DFT results

scalar-relativistic r²SCAN gives an isolated pair of neutral Ru and Ir atoms (lowest electronic state found, the interaction energy over the bare nuclei's repulsion) (remark: not checked against measurements; lacks spin-orbit coupling, which matters here) a screening function at r = 1.8 Å of -1.79e-05 and a screening function at r = 2 Å of -0.000137.
binary-encounter-Bethe (BEB) theory on Hartree-Fock orbitals with an ωB97M-V threshold predicts that gaseous ScI2(OH) (name: hydroxodiiodoscandium) (remark: not checked against measurements; Hartree-Fock's electronic state may differ from DFT's) has a total ionization cross section at an incident electron energy of 10 eV of 0.126 Å², a total ionization cross section at an incident electron energy of 12 eV of 1.68 Å², a total ionization cross section at an incident electron energy of 15 eV of 4.69 Å², a total ionization cross section at an incident electron energy of 20 eV of 8.60 Å², a total ionization cross section at an incident electron energy of 30 eV of 12.9 Å² and a total ionization cross section at an incident electron energy of 50 eV of 15.3 Å².
PBEsol predicts that Sr₂TiO₄:Sn (Ruddlesden-Popper structure, 2 Sn in place of Ti per 4 f.u.) (lowest arrangement found, stress-free, space group P21/c, the ideal Ruddlesden-Popper cell's axes a ≤ b) (remark: not checked against measurements) has a length of lattice vector a of 3.973 Å, a cell length b of 3.973 Å, a lattice constant c of 12.468 Å, a Vf.u. of 98.41 Å^3 and an average cation–anion–cation bond angle between linked octahedra of 174.5 °.
HSE06 ΔSCF on r²SCAN+rVV10 geometries gives a C atom (bonded to 3 H and C; one of 2 alike) of intact adsorbed ZnEt2 on hydroxylated α-Al₂O₃ (0001) facet with bridge-bonded OH at a surface concentration of 15.3/nm² (θ = 0.73 nm⁻²) (remark: not checked against measurements) a core-level C 1s binding-energy shift (relative to C bonded to 3 H and C in gaseous ZnEt2) of -1.47 eV.